At the r²SCAN+rVV10 with HSE06 band edges level, Im-3m Ta(110) on Fm-3m MgS(100), fit 2 (remark: this method failed a lab check: a barrier's change between two metals on one substrate) shows an electron barrier of 0.0368 eV and a hole barrier of 3.80 eV. At the r²SCAN+rVV10 level, tetragonal SrHCl(001) grown on PbFCl-type LaSF(001), coincidence cell 2 shows a work of separation of 0.212 J/m², a shortest distance across of 3.34 Å and an interface dipole of -0.210 eV. According to r²SCAN+rVV10, Ta2C(0001) with a Cr(110) overlayer has a spacing of 2.31 Å. At the r²SCAN+rVV10 level, cubic NbO(100) grown on cubic YSb(100) shows a work of separation of 2.58 J/m², a shortest distance across of 2.47 Å and a contact potential of -0.762 eV. According to DFT (r2SCAN), chalcopyrite CdSnP2 (space group I-42d) has a net magnetic moment of 0.0 μB/atom. According to r²SCAN+rVV10 with HSE06 band edges, tetragonal Ca4As2O(001) with an orthorhombic YF3(010) overlayer has a valence offset (film less substrate) of -6.56 eV and a conduction offset (film less substrate) of 1.89 eV. At the r²SCAN+rVV10 with HSE06 band edges level, tetragonal SnO2(110) with an orthorhombic AlO2H(100) overlayer shows a valence offset (film less substrate) of -0.136 eV and a conduction offset (film less substrate) of 4.86 eV. At the r²SCAN+rVV10 level, zirconium(IV) silicate (space group I4_1/amd, no. 141) shows a work of adhesion to Al(111) by r2SCAN+rVV10 of 1.17 J/m², an energy of the interface with Al(111) by r2SCAN+rVV10 of 1.56 J/m² and a wetting ratio with Al(111) by r2SCAN+rVV10 of 0.532. According to r²SCAN+rVV10, NaCl(001) with a Zr(0001) overlayer has a spacing of 3.09 Å. According to r²SCAN+rVV10, cubic GaSb(110) grown on cubic CdF2(110) has a work of separation of 0.716 J/m², a shortest distance across of 1.87 Å and an interface dipole of 0.738 eV. According to r²SCAN+rVV10 with HSE06 band edges, P-3m1 PtS2(0001) on Cmc21 Al4CO4(110) has a valence offset (film less substrate) of 1.08 eV and a conduction offset (film less substrate) of -2.93 eV. According to DFT (r2SCAN), InP(110) contacted by V has an interface energy of -0.752 J/m². According to r²SCAN+rVV10, P63/mmc Mg(10-11) on P4/nmm LaCuOS(101) (remark: this method failed a lab check: work of separation) has a work of separation of 1.03 J/m². At the r²SCAN+rVV10 level, Pm-3m LaPd3(100) on P42/ncm AuBr(001) shows a shortest distance across of 2.62 Å and an interface dipole of -2.15 eV. According to r²SCAN+rVV10, face-centered cubic Al(110) grown on β-Li3Sb(110) has a shortest distance across of 2.74 Å and an interface dipole of 0.537 eV. At the HSE06 + spin-orbit coupling level, a GaSb/Mg0.375Cd0.625Se heterostructure grown on GaSb(110) shows a hole barrier from the first layer into the second of 1.83 eV, a calculated first layer's gap of 0.593 eV and a calculated second layer's gap of 2.01 eV. At the r²SCAN+rVV10 with HSE06 band edges level, cubic LaRh2(111) on InSe(0001) [P-6m2] (remark: this method failed a lab check: a barrier's change between two metals on one substrate) shows an electron barrier of 0.0232 eV and a hole barrier of 1.08 eV. At the r²SCAN+rVV10 with HSE06 band edges level, cubic ZrIr3(110) on monoclinic Ba3As14(010) (remark: this method failed a lab check: a barrier's change between two metals on one substrate) shows an electron barrier of 1.04 eV and a hole barrier of 0.714 eV. According to r²SCAN+rVV10, I4/mmm ZrAl3(101) on F-43m ScNiSb(110) (remark: this method failed a lab check: work of separation) has a work of separation of 2.23 J/m². According to DFT (r2SCAN), Zr2IrZn (space group P21/m) has a net magnetic moment of 0.0 μB/atom. According to r²SCAN+rVV10 with HSE06 band edges, rhombohedral Ti5Al2C3(0001) on tetragonal Ba2HfS4(001) (remark: this method failed a lab check: a barrier's change between two metals on one substrate) has an electron barrier of -1.40 eV and a hole barrier of 3.02 eV. At the r²SCAN with HSE06 band edges level, the NiOs/a-Al2O3 interface (remark: a learned potential made the glass; doubtful) shows a hole barrier of 3.87 eV. According to r²SCAN+rVV10, the In(101)/1L-Bi2Se3 junction has a unrelaxed work of separation of 0.474 J/m², a spacing of 2.97 Å, a work function of the contact of 3.94 eV and a change of vacuum level on adding the sheet of 0.611 eV. At the DFT (r2SCAN) level, SiGe(100) contacted by YAs shows an interface energy of 1.02 J/m². At the r²SCAN+rVV10 level, Pm-3m ScAl3(110) on Im-3m Ta(110) shows a work of separation of 3.49 J/m², a shortest distance across of 2.61 Å and a contact potential of -0.844 eV. According to r²SCAN+rVV10 with HSE06 band edges, face-centered cubic Al(111) on rhombohedral RbDyS2(10-14) (remark: this method failed a lab check: a barrier's change between two metals on one substrate; 4f levels left out) has an electron barrier of 0.815 eV and a hole barrier of 2.33 eV. According to r²SCAN+rVV10 with HSE06 band edges, NaCl-type InTe(111) on M'-type GdTaO4(001) (remark: this method failed a lab check: a barrier's change between two metals on one substrate; 4f levels left out) has an electron barrier of 1.49 eV and a hole barrier of 4.11 eV. According to r²SCAN+rVV10, trigonal MgO2H2(0001) grown on orthorhombic Sr2Ge(100) has a work of separation of 0.898 J/m², a shortest distance across of 2.44 Å and an interface dipole of -2.20 eV. At the r²SCAN+rVV10 level, tetragonal Sr3SiO5(100) grown on triclinic HfZrO4(101) [baddeleyite (-101)] shows a work of separation of 2.00 J/m², a shortest distance across of 2.06 Å and an interface dipole of -2.40 eV. According to r²SCAN+rVV10, Pnma TlAgTe(001) on P63/mmc WSe2(0001) has a work of separation of 0.290 J/m², a shortest distance across of 3.28 Å and an interface dipole of -0.115 eV. At the r²SCAN+rVV10 with HSE06 band edges level, orthorhombic CaTiO3(010) with a cubic LaN(100) overlayer shows a valence offset (film less substrate) of 1.78 eV and a conduction offset (film less substrate) of -1.51 eV. At the r²SCAN+rVV10 with HSE06 band edges level, MAX-phase Zr2InN(0001) on B1 HoN(100) (remark: this method failed a lab check: a barrier's change between two metals on one substrate; 4f levels left out) shows an electron barrier of -0.487 eV and a hole barrier of 1.32 eV.